DFT results

ZnSn$_3$O$_4$ (P$\bar{1}$)
functional: LDA
configurational energy relative to the ordered Pmm2 structure containing 35% unlike pairs: -11.14 meV per atom